According to DFT-HSE06, Se_{S} (site 1 of 2) in AlGaS₃ in R32 (site fraction 1/24) has a substitution energy of 0.43 eV.

According to DFT-HSE06, Br_{O} (next to 2 Al and 1 V) in VAlO₄ in Pnc2 (site fraction 1/16) has a substitution energy of 3.64 eV.